a-InGaZnO4 (low density, 4.75 g/cc), Zn atom (neighbours O at 1.81, 1.91 and 1.94 Å; nearest metal Zn at 2.97 Å; 2.58 Å from the defect) at interstitial H (charge +1; as a hydroxyl; nearest metals Ga at 2.5 Å, Ga at 2.5 Å, Zn at 2.6 Å, In at 2.9 Å and In at 3.2 Å)
functional: LAK on r²SCAN geometries
remark: such values missed their lab check; a learned potential made the glass; the structure isn't a minimum in HSE06
quadrupole coupling C_Q of ⁶⁷Zn: 48.3 MHz
field-gradient asymmetry η: 0.74